Calculated properties

At the HSE06 level, trigonal ClLiSe2Zr (P-3m1, trigonal) shows a computed electronic band gap of 1.29 eV.
At the HSE06 level, orthorhombic AlLiO4Sr2 (Cmc21, orthorhombic) shows a computed electronic band gap of 4.75 eV.
At the PBE level, tetragonal B5Ir11Sc4 (P4/m, tetragonal) shows a computed electronic band gap of 0.00 eV.
According to HSE06, tetragonal CsF4Rh (P4/mbm, tetragonal) has a computed electronic band gap of 2.58 eV.
At the HSE06 level, cubic CaCl6Cs2Mg (Fm-3m, cubic) shows a computed electronic band gap of 6.84 eV.
According to an optimally tuned hybrid with spin-orbit coupling, tetragonal CuOSeY (P4/nmm, tetragonal) has a computed electronic band gap of 2.79 eV. In the lab, CuOSeY (P4/nmm) shows an optical gap of 2.58 eV (polycrystal, bulk).
According to HSE06, trigonal CsScMo2O8 (cesium scandium molybdate) (P-3m1, trigonal) has a computed electronic band gap of 5.32 eV.
At the HSE06 level, orthorhombic Na2PtS2 (Immm, orthorhombic) shows a computed electronic band gap of 1.79 eV.
At the PBE level, trigonal NbS2Ti (P-3m1, trigonal) shows a computed electronic band gap of 0.00 eV.
At the r2SCAN level, monoclinic BeO3Si (Cc, monoclinic) (NM calculation) shows a computed electronic band gap of 6.12 eV.
At the r2SCAN+D4 level, orthorhombic As2O3 (arsenic(III) oxide) (P212121, orthorhombic) shows a computed electronic band gap of 4.15 eV. In the lab, As2O3 (monoclinic, P21/c) shows a band gap of 4.0 eV.
According to r2SCAN+U+rVV10, rhombohedral Mo2O6TiV (R3, rhombohedral) has a computed electronic band gap of 1.23 eV.
According to r2SCANh, monoclinic Ba2BiO6Y (C2/m, monoclinic) has a computed electronic band gap of 3.69 eV.
According to r2SCAN, orthorhombic CoScSn (Imm2, orthorhombic) has a computed electronic band gap of 0.00 eV.
According to HSEsol, orthorhombic Lu2S2Se (Immm, orthorhombic) has a computed electronic band gap of 2.52 eV.
According to DD-r2SCANH, rhombohedral ScP3O9 (scandium metaphosphate) (R32, rhombohedral) has a computed electronic band gap of 11.04 eV.